{"compound": "CuIrO₅Sr", "space_group": "C2/c", "method": "r²SCAN", "volume per atom [Å3/atom]": 13}
{"compound": "Mg3AuAl3Si2", "space_group": "P-62m", "method": "r²SCAN", "volume per atom [Å3/atom]": 18}